Cl diffusion along the Σ9 (221)[1-10] symmetric tilt grain boundary in fcc Rh by RPBE (remark: the same calculation in r2SCAN missed its lab check) => migration barrier of the pair of substitutional Cl and a vacancy on Rh sites (along [1-10]) 1.33 eV, migration barrier of the pair of substitutional Cl and a vacancy on Rh sites (along [11-4]) 1.33 eV, migration barrier of the Cl interstitial or interstitialcy (along [1-10]) 0.49 eV, migration barrier of the Cl interstitial or interstitialcy (along [11-4]) 2.08 eV